4H-SiC (P63mc), Mg on Si's site next to Mg on Si's site, 4H polytype, charge 0, spin 2, on the hexagonal site of Si and the quasi-cubic site of Si, about C1 symmetry, nucleus: C with 3 Si at 1.82 to 1.84 Å and 1 Mg at 2.08 Å, 3.21 Å from the atom with the most spin by HSE06 (remark: a state with opposed spins is lower; the ground state is unsure) => ¹³C hyperfine tensor eigenvalue with the smallest absolute value 1.99 MHz, intermediate-magnitude principal value of the ¹³C hyperfine tensor 2.77 MHz, largest-magnitude principal value of the ¹³C hyperfine tensor 16.5 MHz, core spin-polarisation contribution to the ¹³C Fermi contact term -5.74 MHz
diamond (C), Pd on a lattice site (Pd(C)), charge -2, spin 1, about C3v symmetry, nucleus: C with 4 C at 1.47 to 1.56 Å, 2.66 Å from the atom with the most spin, mean of 3 alike by HSE06 => ¹³C hyperfine tensor eigenvalue with the smallest absolute value -5.37 MHz, intermediate-magnitude principal value of the ¹³C hyperfine tensor -6.53 MHz, largest-magnitude principal value of the ¹³C hyperfine tensor -6.94 MHz, core spin-polarisation contribution to the ¹³C Fermi contact term 0.86 MHz